Calculated properties

compound  system  method  remark  result
As on Ga's site with added H near the interface of Al2O3 on cation-terminated In0.5Ga0.5As(001)  d = 0.6 Å into In₀.₅Ga₀.₅As, measured from interface 1 (Al₂O₃ on the upper, cation-terminated (001) face of In₀.₅Ga₀.₅As)  r2SCAN  one site in one model; the passivant doesn't stay bonded at the defect; includes a wider rearrangement of the stack; not checked against measurements  energy of reaction for passivation, with the atomic chemical potential fixed by H₂ molecules and E_F at the centre of the In₀.₅Ga₀.₅As band gap (negative if energy is released) -0.25 eV
C vacancy with added 4 H near the interface of nitrided SiO2 on the polar faces of 4H-SiC  4H-SiC (0001) Si-face/SiO₂ after nitridation, interface 1, 3.8 Å into the 4H-SiC  r2SCAN  one site in one model; not checked against measurements  passivation energy E_pass vs. H₂ molecules at E_F = E_v + E_g/2 of 4H-SiC (exothermic if negative) -0.50 eV
substitutional carbon (C_O) with additional hydrogen near the a-HfO₂/a-InGa₃Zn₂O₈ heterointerface  0.1 Å from interface 1 on the amorphous HfO₂ side  r2SCAN  one site in one model; includes a wider rearrangement of the stack; the passivant doesn't stay bonded at the defect; not checked against measurements  passivation reaction energy at the midgap Fermi level of amorphous InGa₃Zn₂O₈, chemical potential set by H₂ molecules (negative if exothermic) -0.92 eV
In dangling bond (backed by two As and two O) with added H near the interface of Al2O3 on In-terminated InAs(001)  d = 1.0 Å into InAs, measured from interface 1 (Al₂O₃ on the upper, cation-terminated (001) face of InAs)  HSE06  one site in one model; a lower structure may be missing; a form with H as a separate proton is probably lower; not checked against measurements  energy of reaction for passivation, with the atomic chemical potential fixed by H₂ molecules and E_F at the centre of the InAs band gap (negative if energy is released) 1.78 eV
(V_O + H) near the interface of amorphous SiO₂ with overlying orthorhombic Hf₀.₅Zr₀.₅O₂(100)  1.9 Å from interface 1 on the amorphous SiO₂ side  HISS  one site in one model; the passivant doesn't stay bonded at the defect; not checked against measurements  energy of the passivation reaction with H₂ molecules (negative if exothermic), Fermi energy at mid-gap of o-phase Hf₀.₅Zr₀.₅O₂ -1.48 eV
an N dangling bond (backed by two Si) with added H near the interface of SiO2 on Si3N4 (model 2)  2.9 Å into the amorphous Si3N4 from interface 2  HSE06  one site in one model; a lower structure may be missing; not checked against measurements  passivation reaction energy at the midgap Fermi level of amorphous Si₃N₄, chemical potential set by H₂ molecules (negative if exothermic) -1.76 eV
interfacial N dangling bond backed by three Ga, with H added, in Si₃N₄ on the polar faces of GaN  Si₃N₄/GaN interface 2, nitrogen-polar (000-1) orientation of the GaN, 1.0 Å into the GaN  r2SCAN  one site in one model; the defect moves or rebonds away from this site; a lower structure may be missing; not checked against measurements  energy of reaction for passivation, with the atomic chemical potential fixed by H₂ molecules and E_F at the centre of the GaN band gap (negative if energy is released) -1.02 eV
O vacancy with added 2 H near the interface of SiO2 on relaxed Si0.5Ge0.5(001)  0.0 Å from interface 1 on the amorphous SiO₂ side  r2SCAN  one site in one model; not checked against measurements  energy of reaction for passivation, with the atomic chemical potential fixed by H₂ molecules and E_F at the centre of the Si₀.₅Ge₀.₅ band gap (negative if energy is released) 0.03 eV